* oxygen vacancy in amorphous indium–gallium oxide (In:Ga atomic ratio 1:1), 32 sites able to capture electrons sampled, E_F − E_CBM = 0: r²SCAN (remark: a learned potential made the glass; not checked against measurements) fraction of sites for which q = 0 is the stable charge state 9 %